Crystal & Symmetry & System & Functional & Remark & Result \\
\hline
Pb8SSe3Te4 & C2/m & neutral Te vacancy (site 1 of 2), 32-atom cell, from the pure elements & DFT (LDA) & doubtful: it includes the strain energy of another functional's geometry & formation energy E_f 2.27 eV \\
Al4RuOs & C2/m & (100) surface, 4.2 Å film & MS2 & doubtful: it includes the strain energy of another functional's geometry & specific surface energy 2.05 J/m² \\